Computed values

At the GGA-PBEsol level, Zr2CoNiSi4 [Pm, monoclinic] (-0.75% (001) biaxial strain) shows a DOS near EF (about ±0.2 eV) of 0.347 states/eV per atom, an E_strained − E_unstrained of 1.252 meV per atom and a mean in-plane normal stress in the tension-positive convention of -1.786 GPa.
According to r2SCAN+rVV10, MoReS2Se2 [P-6m2] (+1.5% biaxial strain in the (0001) plane, other dimensions held) has a DOS near EF (about ±0.2 eV) of 0.591 states/eV per atom.
According to r²SCAN, rock-salt CdTe [Fm-3m] has a DOS near EF (about ±0.2 eV) of 0.339 states/eV per atom and a mean carrier speed at the Fermi energy of 5.167 10⁵ m/s.
At the GGA-PBE level, TiMoC [P3m1, trigonal] (+2.4% (10-10) biaxial strain) (remark: doubtful: the cells may differ in a second way, such as a distortion that only some of them made, so their differences needn't come from the stated change) shows a DOS near EF (about ±0.2 eV) of 0.498 states/eV per atom, a mean carrier speed at the Fermi energy of 2.720 10⁵ m/s, an E_strained − E_unstrained of 9.995 meV per atom and a mean in-plane normal stress in the tension-positive convention of 7.336 GPa.
At the r²SCAN level, TaRuCN [Pmm2, orthorhombic] (at 4 GPa) shows a DOS near EF (about ±0.2 eV) of 0.343 states/eV per atom and a mean carrier speed at the Fermi energy of 2.817 10⁵ m/s.
At the PW91 level, CsHgCl3 [Pm-3m, cubic] (at the lattice parameters of CsPbCl3) (remark: doubtful) shows a DOS near EF (about ±0.2 eV) of 0.060 states/eV per atom.
At the TPSS level, TaNbN2 [Imm2, orthorhombic] (remark: doubtful) shows a DOS near EF (about ±0.2 eV) of 0.055 states/eV per atom.
At the rev-vdW-DF2 level, omega-phase titanium (remark: doubtful: the average over energy may be far from the value at the Fermi level itself, and can even change the other way) shows a DOS near EF (about ±0.2 eV) of 0.994 states/eV per atom.
According to PBE+rVV10L, Pb3SiGe4 [P3m1, trigonal] (uniaxial strain ∥ [1-100]: +0.75%) has a DOS near EF (about ±0.2 eV) of 0.151 states/eV per atom.
According to SCAN, Li3Al2 [R-3m] (+3% biaxial strain in the (0001) plane) has a DOS near EF (about ±0.2 eV) of 0.193 states/eV per atom.
According to LDA, Sn2C3Si3 [P3m1, trigonal] has a DOS near EF (about ±0.2 eV) of 0.213 states/eV per atom.
At the GGA-PBE level, GeSiCSn [Cm, monoclinic] (ε_biax = +1.5% in the (100) plane, all other strains zero) shows a DOS near EF (about ±0.2 eV) of 0.308 states/eV per atom, an E_strained − E_unstrained of 3.596 meV per atom and a mean in-plane normal stress in the tension-positive convention of 2.022 GPa.
At the r²SCAN level, Pt4SiGe3 [Pm, monoclinic] (+3% (100) biaxial strain) shows a DOS near EF (about ±0.2 eV) of 0.310 states/eV per atom, an E_strained − E_unstrained of 18.28 meV per atom and a mean in-plane normal stress in the tension-positive convention of 5.915 GPa.
At the GGA-PBE level, Cu2AgF4 [Cmmm, orthorhombic] shows a DOS near EF (about ±0.2 eV) of 0.511 states/eV per atom, a spin polarisation of the electronic states near the Fermi level of -96.82 % and a maximum local spin moment of 0.392 μ_B.
According to GGA-PBEsol, TiTaSi4 [F222, orthorhombic] has a DOS near EF (about ±0.2 eV) of 0.254 states/eV per atom.
According to PBE+D3(BJ), fluorite-type Al2Cu has a DOS near EF (about ±0.2 eV) of 0.279 states/eV per atom and a mean carrier speed at the Fermi energy of 11.47 10⁵ m/s.
At the revPBE+D3(BJ) level, InGaNAs [Cm, monoclinic] (remark: doubtful) shows a DOS near EF (about ±0.2 eV) of 0.343 states/eV per atom.
According to GGA-PBEsol, MnFeCo [I4mm] (-3% uniaxial strain along [110], other dimensions held) (remark: doubtful) has a DOS near EF (about ±0.2 eV) of 1.344 states/eV per atom, a mean carrier speed at the Fermi energy of 2.862 10⁵ m/s, a spin polarisation of the electronic states near the Fermi level of -20.35 %, a maximum local spin moment of 1.321 μ_B, an E_strained − E_unstrained of 10.93 meV per atom and a longitudinal stress in uniaxial tension (+) or compression (−) of -12.21 GPa.
At the revPBE level, Sn2PbSi5 [Cmm2, orthorhombic] (+2% (001) biaxial strain) shows a DOS near EF (about ±0.2 eV) of 0.064 states/eV per atom.
According to MS2, Mo2Ir2NiSi4 [P3m1, trigonal] (at the lattice parameters of Mo2Co2NiSi4) has a DOS near EF (about ±0.2 eV) of 0.426 states/eV per atom.
At the r²SCAN level, Ba2PbSnO6 [P4/mmm, tetragonal] (uniaxial strain ∥ [110]: +1%) (remark: doubtful: the average over energy may be far from the value at the Fermi level itself, and can even change the other way) shows a DOS near EF (about ±0.2 eV) of 0.194 states/eV per atom.
According to GGA-PBEsol, a 2D form of ZrVS4 has a DOS near EF (about ±0.2 eV) of 0.559 states/eV per atom, a spin polarisation of the electronic states near the Fermi level of 91.17 % and a maximum local spin moment of 0.967 μ_B.
According to TPSS, TaRu3C4 [Cmmm, orthorhombic] has a DOS near EF (about ±0.2 eV) of 0.624 states/eV per atom.
According to GGA-PBEsol, TiZn3 [Pm-3m, cubic] (at the lattice parameters of VZn3) has a DOS near EF (about ±0.2 eV) of 0.720 states/eV per atom, a mean carrier speed at the Fermi energy of 3.779 10⁵ m/s, a Voigt–Reuss–Hill shear modulus of 63.43 GPa, a VRH-averaged elastic modulus E of 167.9 GPa, an elastic stiffness coefficient c11 of 195.9 GPa and an elastic stiffness coefficient c12 of 139.9 GPa.
According to GGA-PBE, W2Ta [Fmmm, orthorhombic] (at the lattice parameters of W2Mo) has a DOS near EF (about ±0.2 eV) of 0.434 states/eV per atom and a mean carrier speed at the Fermi energy of 7.982 10⁵ m/s.
According to LAK, V2CO [R-3m] (-3% biaxial strain in the (0001) plane) has a DOS near EF (about ±0.2 eV) of 0.499 states/eV per atom and a mean carrier speed at the Fermi energy of 4.169 10⁵ m/s.
According to LDA, MoGeSi [I4mm, tetragonal] (+0.8% (001) biaxial strain) (remark: doubtful: the average over energy may be far from the value at the Fermi level itself, and can even change the other way) has a DOS near EF (about ±0.2 eV) of 0.115 states/eV per atom.
At the GGA-PBEsol level, BaSrMgReO6 [F-43m, cubic] shows a DOS near EF (about ±0.2 eV) of 0.441 states/eV per atom, a spin polarisation of the electronic states near the Fermi level of 47.86 % and a maximum local spin moment of 0.483 μ_B.
At the LDA level, WReSe4 [P-6m2, hexagonal] (at 6 GPa) shows a DOS near EF (about ±0.2 eV) of 0.549 states/eV per atom.
At the r²SCAN level, ω-Ta [P6/mmm] shows a DOS near EF (about ±0.2 eV) of 1.019 states/eV per atom and a mean carrier speed at the Fermi energy of 4.575 10⁵ m/s.
At the GGA-PBE level, SnGePb6 [P-42m, tetragonal] shows a DOS near EF (about ±0.2 eV) of 0.281 states/eV per atom.
According to SCAN, Pt3IrGe2Si2 [Pm, monoclinic] has a DOS near EF (about ±0.2 eV) of 0.228 states/eV per atom.